Simulation summary

## HfZrCN in I-4m2
r²SCAN+SOC results
density of states within about 0.4 eV of the Fermi level: 0.229 states/eV per atom

## SnSi5Ge6 in P2
SCAN results
calculated widest gap near the Fermi level: 0.641 eV
calculated gap between filled and empty levels: 0.641 eV

## PtCoO2 in R-3m, Sn substituting for Co, 1 in 7
BLYP results
remark: doubtful: it includes the strain energy of another functional's geometry
substitution energy: 1.44 eV

## Zr2V3Ir in R-3m
r²SCAN+SOC results
remark: doubtful: the average over energy may be far from the value at the Fermi level itself, and can even change the other way
density of states within about 0.4 eV of the Fermi level: 0.775 states/eV per atom

## SrPo in Fm-3m, (001) surface, 6.8 Å film
DFT-PBEsol results
calculated smallest direct gap: 1.840 eV

## AuSn2Sb(10-10) surface in R-3m, d_slab = 6.1 Å
MACE-MPA-0 (machine-learned potential) results
surface energy: 0.39 J/m²

## Ag4Fe2Sn2Se7S in Pm
PET-OMat-S (machine-learned potential) results
remark: not the ground state
volume: 26.4 Å³ per atom

## CsScHgF6 in P312, neutral H interstitial defect (H(i)), 27-site supercell
GW (G0W0 from r²SCAN) results
calculated gap between filled and empty levels: 3.406 eV

## Y4PtZn2Al in R-3m
DFT-PBEsol results
density of states within about 0.2 eV of the Fermi level: 0.525 states/eV per atom
shear modulus (Hill average): 37.76 GPa
Young's modulus (Hill average): 97.65 GPa
elastic constant C11: 131.1 GPa
elastic constant C12: 58.36 GPa
elastic constant C13: 44.04 GPa

## In2Al3Sb5 in I-4m2, neutral Al antisite on the Sb site (Al(Sb)) (site 1 of 3), 30-atom host supercell, chemical potentials taken from the elemental phases
vdW-DF-C09 results
remark: doubtful: it includes the strain energy of another functional's geometry
formation energy: 2.43 eV

## Hf2ZrTiN4 in P3m1
DFT-r2SCAN results
density of states within about 0.4 eV of the Fermi level: 0.276 states/eV per atom

## Fe5CoPt4 in Pmmm
PET-OMat-S (machine-learned potential) results
lowest optical phonon at the zone centre (negative if imaginary): 42.88 cm⁻¹

## MgPtAl5 in P4/mmm, Pb-on-Al substitution (Pb(Al)) (11-fold site), sublattice concentration 1/20
r²SCAN+SOC results
substitution energy: 1.48 eV

## Ta3Pd in Pm-3n, neutral Ta vacancy defect (Vac(Ta)), Pd-rich case, periodic cell with 32 atoms
OFR2 results
remark: doubtful: it includes the strain energy of another functional's geometry
formation energy: 2.35 eV

## Ti4CoCu3(100) surface in I4mm, d_slab = 4.3 Å
DFT-PBEsol results
density of states within about 0.2 eV of the Fermi level: 1.012 states/eV per atom

## TiMo2NbSe8 in Pmm2
optB86b-vdW results
density of states within about 0.4 eV of the Fermi level: 0.607 states/eV per atom

## Ti3MoPt(001) surface in Cmcm, d_slab = 8.8 Å
PET-MAD-S 1.6 (machine-learned potential) results
surface energy: 2.37 J/m²

## CoNi3Cu6 in C2
DFT-r2SCAN results
formation energy: 0.05 eV per atom

## D022 NbPd3, Ge-on-Pd substitution (Ge(Pd)) (site 1 of 2), 6.67% Ge-doped
DFT-PBEsol results
density of states within about 0.4 eV of the Fermi level: 0.550 states/eV per atom

## Ti4CrWGa4 in P4/m
DFT-PBEsol results
volume: 15.4 Å³ per atom

## Ag2Fe2Rh8Al3Ga in I4/mmm
MS1 results
remark: doubtful: it includes the strain energy of another functional's geometry
energy of mixing from AgFeRh4Al2 and AgFeRh4Ga2 in the P4/mmm structure: 1.182 meV/atom

## Y2C3N6 in C2/m
DD-r²SCANH results
calculated widest gap near the Fermi level: 4.415 eV
calculated gap between filled and empty levels: 4.415 eV

## SrMgZn2F8(010) surface in Cmmm, d_slab = 10.6 Å
DFT-HSE06 results
electron affinity: 2.43 eV

## Al6N2P3As in Cm, neutral P vacancy defect (Vac(P)) (site 2 of 3), 36-site supercell
DFT-r2SCAN results
mean outward shift of the defect site's first shell of neighbours: -0.167 Å
largest shift of a host atom: 0.355 Å